Calculations on cubic SrTiO3 (#221) with RPBE (remark: the highest polar mode's) yield a long-wavelength transverse optical (TO) phonon frequency of 490 cm^-1.
Calculations on sylvite (KCl) with SCAN yield a long-wavelength transverse optical (TO) phonon frequency of 151 cm^-1. In experiments on KCl (Fm-3m), the zone-centre TO phonon is 141 cm⁻¹ (NaCl structure, 300 K, inelastic neutron scattering).
With LDA, we obtain for rock salt RbCl (#225) a long-wavelength transverse optical (TO) phonon frequency of 132 cm^-1. Measurements on RbCl (Fm-3m) find a zone-centre TO phonon of 117 cm⁻¹.
With AM05, we obtain for NaCl-type KBr a long-wavelength transverse optical (TO) phonon frequency of 97.9 cm^-1. Experiment gives it a zone-centre TO phonon of 114 cm⁻¹.
With r2SCAN0, we obtain for tiemannite (HgSe) a long-wavelength transverse optical (TO) phonon frequency of 118 cm^-1. Measurements on it find a zone-centre TO phonon of 121 cm⁻¹ (cubic).
With OFR2, we obtain for γ-CuBr (#216) a long-wavelength transverse optical (TO) phonon frequency of 146 cm^-1. Experiment gives it a zone-centre TO phonon of 121 cm⁻¹ (zinc blende, 190 K, Raman).
With PBE+D3, we obtain for Ca12Al14O33 (#82) (remark: the highest polar mode's) a long-wavelength transverse optical (TO) phonon frequency of 909 cm^-1.
Calculations on rock-salt CaS (Fm-3m) with PBE yield a long-wavelength transverse optical (TO) phonon frequency of 215 cm^-1. When CaS (Fm-3m) is measured, the zone-centre TO phonon is 229 cm⁻¹.
With PBE0, we obtain for RbClO3 (#160) (remark: the highest polar mode's) a long-wavelength transverse optical (TO) phonon frequency of 1003 cm^-1.
With r2SCANh, we obtain for B1 NbC a long-wavelength transverse optical (TO) phonon frequency of 522 cm^-1. Experimentally, it has a zone-centre TO phonon of 17 THz (zone-centre optical mode, TO and LO not distinguished).
With revTPSS, we obtain for NaCl-type RbBr a long-wavelength transverse optical (TO) phonon frequency of 77.2 cm^-1. Experimentally, it has a zone-centre TO phonon of 88 cm⁻¹ (infrared reflectivity oscillator fit).
Calculations on alpha-CsCl (#221) with LAK yield a long-wavelength transverse optical (TO) phonon frequency of 104 cm^-1. In experiments on it, the zone-centre TO phonon is 99.3 cm⁻¹.
With r2SCAN, we obtain for tetragonal ErPO4 (remark: the highest polar mode's) a long-wavelength transverse optical (TO) phonon frequency of 1064 cm^-1.
Calculations on altaite (PbTe) with AM05 yield a long-wavelength transverse optical (TO) phonon frequency of 35.7 cm^-1. When it is measured, the zone-centre TO phonon is 32.2 cm⁻¹ (300 K).
With r2SCAN+D3, we obtain for perovskite KCuF3 (I4/mcm) (remark: the highest polar mode's) a long-wavelength transverse optical (TO) phonon frequency of 498 cm^-1.
With B3LYP, we obtain for rock salt NaI a long-wavelength transverse optical (TO) phonon frequency of 90.9 cm^-1. In experiments on it, the zone-centre TO phonon is 115.7 cm⁻¹ (300 K).